DFT results

Formula	Case	Method	Remark	Result
a free-standing (100) film of 4 cation layers cut from non-polar orthorhombic (Pbcn) HfO2	indexed on a 4.9 × 5.7 × 5.2 Å cell, bare	one-shot HSE06 on r²SCAN+rVV10 orbitals and geometries	not checked against measurements; the k-mesh can miss a band edge	electron affinity measured from the bulk EC to the mean of the two surface vacuum levels 2.30 eV
Pca2_1 Hf0.5Zr0.5O2 (101) slab in vacuum (12 cation layers)	P ∥ c, alt. Hf/Zr planes, F⁻ ads. on (+) face, O swapped for F on (−) face, 1 each per 37 Å²	r²SCAN+rVV10	not checked against measurements; the k-mesh can miss a band edge	electron affinity χ of the positively poled surface, referenced to the bulk conduction band minimum 2.51 eV; electron affinity χ of the negatively poled surface, referenced to the bulk conduction band minimum 2.80 eV